Calculated properties

When HfSiO4 (F-43m) is calculated with TASK (remark: doubtful), the hole effective mass m$_h$* harmonically averaged over directions is 2.295 m0.
We ran GGA-PBEsol on ordered Mg$_{0.25}$Cd$_{0.5}$Hg$_{0.25}$Se (Pmm2) (remark: doubtful) and found that its hole effective mass m$_h$* harmonically averaged over directions is 0.148 m0.